First-principles data

PBEsol on r2SCAN geometries predicts that an extra Ni atom in amorphous MgAl2O4 (charge +1, mean over cells) (remark: not checked against measurements; a learned potential made the glass) has a diffusion barrier for 10 Å of travel starting at the global-minimum site of 1.66 eV. DD-PBE0 on r2SCAN geometries gives an extra Co atom in hydrogenated amorphous carbon (a-C:H) with 36% H (charge 0, mean over cells) (remark: not checked against measurements; the glass is a bond-switching model; charge or spin leaves the guest in some cells; the glass settles at the lowest site, which raises the barrier; a lower path may be missing) a diffusion barrier for 10 Å of travel starting at the global-minimum site of 2.59 eV. DD-PBE0 on r2SCAN geometries predicts that an extra Ru atom in amorphous MgAl2O4 (charge +1, mean over cells) (remark: not checked against measurements; a learned potential made the glass; a lower path may be missing) has a diffusion barrier for 10 Å of travel starting at the global-minimum site of 2.30 eV. HSE06 on r2SCAN geometries predicts that an extra Ir atom in amorphous Ta2O5 (charge +3, mean over cells) (remark: not checked against measurements; a learned potential made the glass; may be too low, as a lower state was found) has a diffusion barrier for 10 Å of travel starting at the global-minimum site of 2.84 eV.